DFT results

We ran N12 on Nb2MoGe2Si4 (space group C2) (at 6 GPa) and found that its reflectivity at 589 nm is 53.72 %, its index of refraction at 589 nm is 5.091, its extinction coefficient κ (λ = 589 nm) is 2.626, its index of refraction at 193 nm is 1.986 and its extinction coefficient κ (λ = 193 nm) is 3.608.
When Hf4IrRh3As4 (space group P-43m) is calculated with PBEsol, the bulk modulus B_0 is 171 GPa.
We ran r²SCAN on W4IrPtNi2Al8 (space group Fmm2) and found that its E_f is -0.4 eV per atom.
When GeTe3 (space group P4/mmm) is calculated with PBEsol (remark: without LO-TO splitting), the highest optical phonon frequency at Γ is 163 cm^-1.